Calculated properties

vdW-DF-cx predicts that cadmium on the thallium site in NaLa2TlTe4 (space group No. 10) (1/4 substitution) (remark: doubtful) has a total spin magnetic moment of the cell of 0.307 μB and a highest spin moment of any atom of 0.125 μB.
optPBE-vdW gives bismuth on the calcium site in CaMg3O4 (space group No. 65) (1/6 substitution) a total spin magnetic moment of the cell of 1 μB and a highest spin moment of any atom of 0.291 μB.
r2SCAN+D4 gives a neutral F interstitial in Cs3KAu2P2 (space group Pm) (32-atom cell) a total spin magnetic moment of the cell of 0.997 μB and a highest spin moment of any atom of 0.232 μB.
r²SCAN gives C substituting for N (site 2 of 3) in Zn3MoN4 (space group Pmn21) (1 in 16) a total spin magnetic moment of the cell of 1 μB and a highest spin moment of any atom of 0.256 μB.